ZnO, complex of a Zn vacancy and a S dopant on an O site, charge +1, spin 1/2, about C1 symmetry, nucleus: S with 1 O at 1.63 Å and 2 Zn at 2.42 to 2.69 Å, part of the defect and with the most spin / hybrid DFT (HSE06) (remark: the isotropic part lacks core polarization) / smallest-magnitude principal value of the ³³S hyperfine tensor: 47.6 MHz / ³³S A-tensor eigenvalue with the middle absolute value: 51.6 MHz / largest-magnitude principal value of the ³³S hyperfine tensor: 203 MHz
beta-Ga2O3 (C2/m), C on O's site next to S on O's site, charge +1, spin 1/2, on the O site with 3 Ga at a mean 1.91 Å and the O site with 3 Ga at a mean 1.91 Å, about C1 symmetry, nucleus: S with 1 C at 1.75 Å and 2 Ga at 2.23 to 2.35 Å, part of the defect, 1.75 Å from the atom with the most spin / hybrid DFT (HSE06) (remark: this charge is never the stable one; the isotropic part lacks core polarization) / smallest-magnitude principal value of the ³³S hyperfine tensor: -11.3 MHz / ³³S A-tensor eigenvalue with the middle absolute value: -13.9 MHz / largest-magnitude principal value of the ³³S hyperfine tensor: 21.0 MHz